| formula | case | method | remark | Al 2p XPS peak position in binding energy (EF = 0, calibrated to one measured peak) [eV] |
|---|---|---|---|---|
| monoclinic HfO2(001) sandwiched between Ti3AlC(001) electrodes | Al atom (bonded to 1 O at 1.90 Å and 7 Ti at 2.73 to 3.10 Å; in the electrode's outer plane) in a stack | PBEsol ΔSCF on r2SCAN geometries | atoms' shifts narrowly missed their lab check; one small model of the interface; the stack's own moments are left out | 73.07 |